First-principles data

compound  symmetry  system  method  remark  highest zone-center phonon frequency [cm⁻¹]  experimental value
CdHgSSe  P3m1  -  DFT (r2SCAN)  without LO-TO splitting  282  -
CuInSb  P3m1  -  SevenNet-l3i5 (machine-learned potential)  without LO-TO splitting  153  -
NbNS  Immm  -  hybrid DFT (HSE06)  without LO-TO splitting  1007  -
Mg2ZnCdTe4  Pm  -2.4% biaxial strain in the (001) plane  DFT (r2SCAN)  without LO-TO splitting  275  -
pyrite-type SnO2  Pa-3  +1% uniaxial strain along [111], other dimensions held  DFT (PBEsol)  without LO-TO splitting  622  unstrained SnO2 (rutile, P42/mnm): highest zone-centre phonon = 776 cm⁻¹ (single crystal, B2g, Raman)
BaCaS2  R-3m  +1.6% biaxial strain in the (0001) plane  DFT (PBEsol)  without LO-TO splitting  237  -
Be2Al2Si2P5N  P1  -  DFT (PBEsol)  without LO-TO splitting  684  -
Ta2W3Ti2  R-3m  -  DFT (PBEsol)  without LO-TO splitting  248  -